[transition-state theory on rev-vdW-DF2//r2SCAN+rVV10] OH-terminated amorphous Al2O3 (7.2 OH nm⁻²), H2O adsorbed on a full inhibitor layer of (dimethylamino)trimethylsilane (bound by SiMe3(NMe2) + H* → SiC3H9* + C2H7N; 2.7 per nm²), 1.11 nm² supercell (remark: r2SCAN+rVV10 missed its lab check on layers' densities and losses; one patch of a glass that a learned potential made; the slab has a lower form): Arrhenius activation energy of molecular desorption (250 °C) = 0.63 eV, log10 of the rate constant of molecular desorption in s⁻¹ (150 °C) = 9.1, log10 of the rate constant of molecular desorption in s⁻¹ (250 °C) = 10.6, log10 of the rate constant of molecular desorption in s⁻¹ (350 °C) = 11.5, log10 of the rate constant of molecular desorption in s⁻¹ (450 °C) = 12.2